First-principles data

gas-phase reaction Al(CH3CH(CH3)O)(CH3)2 + SiF(OH)(OSiH3)2 → Al(OSiF(OSiH3)2)(CH3CH(CH3)O)(CH3) + CH4, second reactant: a molecular model of a silanol beside a fluoride; surface modeled: silica by PBE0-D3(BJ)//ωB97X-D3(BJ) (remark: not checked against measurements) → activation enthalpy ΔH‡ at 298 K for the singlet pathway from isolated reactants -46.6 kJ mol⁻¹
the gas-phase reaction Al(CH3CH(CH2)CH3)2(hfac) → Al(CH3CH(CH2)CH3)(hfac)(CH3) + CH3CHCH2, hfac: hexafluoroacetylacetonate by ωB97M(2)//PBE0-D3(BJ) (remark: the same calculation in ωB97M-V missed its lab check on main-group barriers) → activation enthalpy at 298 K (one step) 232.1 kJ mol⁻¹
the gas-phase reaction Al(NMe2)3 + H2S → Al(NMe2)2(SH) + HNMe2 by r2SCAN-D4//PBE0-D3(BJ) (remark: not checked against measurements; the reactants first form a complex; the barrier from the reactants' complex may be much higher) → enthalpy of activation at 298 K (one step, relative to separated reactants) -25.0 kJ mol⁻¹
the gas-phase addition MoO2F2 + HI → MoO(OH)F2I by r2SCAN-D4//ωB97X-D3(BJ) (remark: not checked against measurements) → activation enthalpy ΔH‡ at 298 K for the singlet pathway from isolated reactants 35.4 kJ mol⁻¹
the gas-phase reaction PEt3 + HF → PEt2F + C2H6 by ωB97M-V//PBE0-D3(BJ) (remark: not checked against measurements; the barrier from the reactants' complex may be much higher) → enthalpy of activation at 298 K (one step, relative to separated reactants) 240.5 kJ mol⁻¹, GTS − ΣG(separated reactants) at 298 K and 1 bar, one step 281 kJ mol⁻¹, GTS − ΣG(separated reactants) at 500 K and 1 bar, one step 309 kJ mol⁻¹, GTS − ΣG(separated reactants) at 700 K and 1 bar, one step 337 kJ mol⁻¹
the gas-phase ligand exchange SiH3N(CH3)2 + Zn(C2H5)2 → SiH3CH2CH3 + Zn(N(CH3)2)(C2H5) by PW6B95-D3(BJ)//ωB97X-D3(BJ) (remark: not checked against measurements) → activation enthalpy ΔH‡ at 298 K for the singlet pathway from isolated reactants 61.3 kJ mol⁻¹
gas-phase reaction SeH(NiPr2) → Se + HNiPr2 by PBE0-D3(BJ) (remark: not checked against measurements; the products need a change of spin) → enthalpy of activation at 298 K (one step) 130.2 kJ mol⁻¹, Δ‡S (one step, 298 K, 1 bar) -6 J/(mol K)
the gas-phase ligand exchange InF3 + Si2H6 → InHF2 + SiH3SiH2F by CCSD(T)//ωB97X-D3(BJ) (remark: not checked against measurements; its basis overbinds saddles with such heavy atoms, so the barrier is probably too low) → activation enthalpy ΔH‡ at 298 K for the singlet pathway from isolated reactants -9.2 kJ mol⁻¹
the gas-phase reaction Hf(NEtMe)(OMe)3 → HfH(OMe)3 + MeN=CHMe by CCSD(T)//PBE0-D3(BJ) (remark: not checked against measurements; the saddle lies below the separated products) → enthalpy of activation at 298 K (one step) 167.6 kJ mol⁻¹
gas-phase reaction PdCp(allyl) + H2 → PdCpH + propene by ωB97M-V//PBE0-D3(BJ) (remark: not checked against measurements; oxidative addition wasn't searched) → enthalpy of activation at 298 K (one step, relative to separated reactants) 133.4 kJ mol⁻¹, GTS − ΣG(separated reactants) at 298 K and 1 bar, one step 165 kJ mol⁻¹, GTS − ΣG(separated reactants) at 500 K and 1 bar, one step 188 kJ mol⁻¹, GTS − ΣG(separated reactants) at 700 K and 1 bar, one step 211 kJ mol⁻¹
the gas-phase reaction SiH3(NiPr2) → SiH3(NHiPr) + propene by ωB97M(2)//PBE0-D3(BJ) (remark: not checked against measurements) → enthalpy of activation at 298 K (one step) 286.7 kJ mol⁻¹
the gas-phase reaction Rh(EtCp)(chd) → Rh(cyclo[CH2CHCHCHCHCH]) + EtCpH, EtCpH: 1-ethylcyclopentadiene, chd: 1,3-cyclohexadiene by CCSD(T)//PBE0-D3(BJ) (remark: the same calculation in ωB97M-V missed its lab check on main-group barriers; the saddle lies below the separated products) → activation enthalpy at 298 K (one step) 301.7 kJ mol⁻¹
gas-phase reaction SiF3(NEtMe) → SiHF3 + MeN=CHMe by ωB97M-V//PBE0-D3(BJ) (remark: not checked against measurements) → enthalpy of activation at 298 K (one step) 291.8 kJ mol⁻¹, Δ‡G (one step, 298 K, 1 bar) 293 kJ mol⁻¹, Δ‡G (one step, 500 K, 1 bar) 294 kJ mol⁻¹, Δ‡G (one step, 700 K, 1 bar) 295 kJ mol⁻¹
gas-phase reaction ZnH(NEtMe) → ZnH(NHMe) + C2H4 by ωB97M(2)//PBE0-D3(BJ) (remark: not checked against measurements) → enthalpy of activation at 298 K (one step) 272.2 kJ mol⁻¹
the gas-phase reaction GeEt4 + HF → GeEt3F + C2H6 by ωB97M(2)//PBE0-D3(BJ) (remark: not checked against measurements; the barrier from the reactants' complex may be much higher) → enthalpy of activation at 298 K (one step, relative to separated reactants) 148.0 kJ mol⁻¹
gas-phase abstraction Al(CH3CH(CH3)O)(CH3)2 + OH → Al(CH3CH(CH2)O)(CH3)2 + H2O by ωB97M-V//ωB97X-D3(BJ) (remark: this method missed its lab check on activation energies; the saddle lies below the separated products) → doublet TS enthalpy relative to isolated reactants (T = 298 K) -72.9 kJ mol⁻¹
gas-phase reaction GeMe3(NHtBu) → GeMe3(NH2) + Me2C=CH2 by r2SCAN-D4//PBE0-D3(BJ) (remark: not checked against measurements) → enthalpy of activation at 298 K (one step) 261.9 kJ mol⁻¹
gas-phase reaction WO2Br2 + NH3 → WO2Br(NH2) + HBr by CCSD(T)//PBE0-D3(BJ) (remark: not checked against measurements; the barrier from the reactants' complex may be much higher) → enthalpy of activation at 298 K (one step, relative to separated reactants) 69.8 kJ mol⁻¹
gas-phase reaction In(NEt2)3 → In(NHEt)(NEt2)2 + C2H4 by ωB97M-V//PBE0-D3(BJ) (remark: not checked against measurements) → enthalpy of activation at 298 K (one step) 256.4 kJ mol⁻¹, Δ‡G (one step, 298 K, 1 bar) 255 kJ mol⁻¹, Δ‡G (one step, 500 K, 1 bar) 254 kJ mol⁻¹, Δ‡G (one step, 700 K, 1 bar) 254 kJ mol⁻¹
gas-phase reaction SiH3(OtBu) → SiH2 + tBuOH by ωB97M-V//PBE0-D3(BJ) in PySCF (remark: not checked against measurements) → enthalpy of activation at 298 K (one step) 312.9 kJ mol⁻¹
gas-phase reaction Si2H6 + HF → SiH2(SiH3)F + H2 by CCSD(T)//PBE0-D3(BJ) (remark: not checked against measurements; the barrier from the reactants' complex may be much higher) → enthalpy of activation at 298 K (one step, relative to separated reactants) 141.9 kJ mol⁻¹
gas-phase reaction Zr(OMe)3(OEt) → ZrH(OMe)3 + MeCHO by PBE0-D3(BJ)//ωB97M-V (remark: not checked against measurements; the saddle lies below the separated products) → enthalpy of activation at 298 K (one step) 204.8 kJ mol⁻¹
gas-phase reaction SiMe3(NMe2) + NH3 → SiMe2(NH2)(NMe2) + CH4 by r2SCAN-D4//PBE0-D3(BJ) (remark: not checked against measurements; the barrier from the reactants' complex may be much higher) → enthalpy of activation at 298 K (one step, relative to separated reactants) 196.9 kJ mol⁻¹
gas-phase abstraction Ir(EtCp)(chd) + H → Ir(cyclo[C(CH2CH2)CHCHCHCH])(chd) + H2, chd: 1,3-cyclohexadiene by PW6B95-D3(BJ)//ωB97X-D3(BJ) (remark: the same calculation in ωB97M-V missed its lab check on activation energies) → doublet TS enthalpy relative to isolated reactants (T = 298 K) 31.0 kJ mol⁻¹